First-principles data

Q: What does transition-state theory on r²SCAN+rVV10 give for the reaction Ru(chd)(CO)3 → Ru(CO)3* + chd* (Ru(chd)(CO)3 = tricarbonyl(1,3-cyclohexadiene)ruthenium) on bare Mo(110) slab (1.12 nm² supercell, gas pressure 10 Pa) (remark: this method missed its lab check on sticking probabilities; crowded by its periodic images; from a constrained structure, not a true saddle; with estimated vibrations)?
A: The log10 of net reaction events per site per second at 150 °C, disregarding competing reactions is 1.9, the log10 of net reaction events per site per second at 250 °C, disregarding competing reactions is 3.8, the log10 of net reaction events per site per second at 350 °C, disregarding competing reactions is 4.1 and the log10 of net reaction events per site per second at 450 °C, disregarding competing reactions is 3.9.

Task: estimate the r2SCAN result for a Zn atom (bonded to 4 O; 3.83 Å from the defect) at an O vacancy holding one H (charge +1; as H on metal; the missing O was bonded to 3 Ga; nearest metals Ga at 1.7 Å, Ga at 2.0 Å, Ga at 2.7 Å, Zn at 3.2 Å and Zn at 3.2 Å) in non-crystalline Ga-Zn oxide of metal composition Ga:Zn = 1:1 (remark: such values missed their lab check; a learned potential made the glass).
Answer: ⁶⁷Zn quadrupolar coupling constant C_Q -24.6 MHz and EFG tensor asymmetry 0.79

Q: What does RPBE give for Al–Ti vacancy pair in Al3Ti [I4/mmm] (D0_22 structure) (remark: the same calculation in r2SCAN missed its lab check on diffusion in compounds)?
A: The effective E_f of the defect in stoichiometric material at 300 °C is 3.09 eV.

Q: What does r²SCAN on r²SCAN+rVV10 geometries give for one H2O molecule in vitreous InGaZnO4 (most stable site in a single supercell, center 2.05 Å from the nearest unperturbed host atom, shortest guest–host distance d(H–O) = 1.31 Å) (remark: not checked against measurements; a learned potential made the glass; bonds of the glass change; for the intact gas, which may also react with the glass)?
A: The dissolution energy (referenced to the free gas, negative if favorable) is -0.16 eV.